Calculated properties

| Compound | Space group | Case | Functional | Remark | Bulk modulus K [GPa] |
|---|---|---|---|---|---|
| V₃NbMn₂ intermetallic | P4/mmm | - | GGA-PBEsol | - | 226 |
| ordered In₀.₈Al₀.₂Sb | Cm | - | PET-OMat-S (machine-learned potential) | - | 40 |
| ZrCu₂Ga intermetallic | P6₃/mmc | - | PET-MAD-S 1.6 (machine-learned potential) | - | 126 |
| Hg₅ZnS₄Te₂ | P3m1 | using the Cd₅ZnS₄Te₂ cell parameters | PET-MAD-S 1.6+D3(BJ) (machine-learned potential) | - | 58 |
| VRu₃ intermetallic | Imm2 | - | PET-OMat-S (machine-learned potential) | - | 273 |
| UCr2 | Imma | - | SevenNet-0 (machine-learned potential) | doubtful: the cell is unstable against strain in DFT | 183 |
| Ba₂Pd₆SiAs | R-3m | - | HSE | - | 89 |
| C₇H₄BrNS | P2₁ | - | SevenNet-0+D3(BJ) (machine-learned potential) | - | 12 |
| ScInB₂N₄ | P4/mmm | - | PET-MAD-S 1.6 (machine-learned potential) | - | 207 |
| Pt2Pd2Co5 | C2/m | - | MACE-MPA-0 (machine-learned potential) | - | 203 |
| cubic perovskite BaNbO₃ | - | at p = 2 GPa | PET-OMAD-S (machine-learned potential) | - | 186 |
| InAl₃As₂Sb₂ | P3m1 | - | PET-MAD-S 1.6 (machine-learned potential) | - | 57 |
| Ti₃Mo₅ intermetallic | Im-3m | - | SevenNet-l3i5 (machine-learned potential) | - | 211 |
| Mo₂Fe₃Ni₄ intermetallic | C2/m | - | SevenNet-l3i5 (machine-learned potential) | - | 181 |
| calcium molybdenum oxide (Ca₂MoO₅) | C2 | - | SevenNet-0 (machine-learned potential) | - | 70 |
| Au₃Cu₂ intermetallic | R-3m | - | PET-OMAD-S (machine-learned potential) | - | 159 |
| CAtN | R3m | - | PET-MAD-S 1.6+D3(BJ) (machine-learned potential) | - | 22 |
| Fe2CoNi9 | P4/mmm | - | MACE-MPA-0 (machine-learned potential) | - | 213 |
| Hf₂MnCo₃ intermetallic | R-3m | - | r²SCAN | doubtful | 161 |
| TiAg6Al6 | Immm | - | PET-OMat-S (machine-learned potential) | - | 86 |
| barium cobalt lithium nitride (Ba₂CoLiN) | P4/mmm | using the Ba₂CoAgN cell parameters | BEEF-vdW | - | 45 |
| FeIr₄Zn₂Sn intermetallic | P4/mmm | - | GGA-PBEsol | - | 240 |
| Ag₅Cu₂ intermetallic | I4/mmm | - | GGA-PBEsol | - | 130 |
| lead zinc mercury telluride (Pb₃ZnHg₂Te₆) | Cmmm | - | MACE-MPA-0 (machine-learned potential) | - | 35 |